crystal & space group & method & remark & energy relative to the composition-weighted average of YScIn2N4 and YScAl2N4 in their Pmm2 forms [meV atom⁻¹] \\
\hline
YScAlInN4 & Pmm2 & PBE & doubtful: the cell and its end members may not have kept one structure & 85.54 \\